Ag2Cl6Ga2Hg3S2 (space group P-1, triclinic) | a learned potential, on a structure that the potential relaxed and DFT didn't | volume by a learned potential, on a structure that it relaxed and DFT didn't 25.38 Å³ per atom | formation energy by a learned potential, on a structure that it relaxed and DFT didn't -0.794 eV per atom | energy above rivals by a learned potential, on a structure that it relaxed and DFT didn't 31 meV per atom
orthorhombic Cu8GeS6 (110) | r2SCAN meta-GGA | surface energy 0.29 J/m²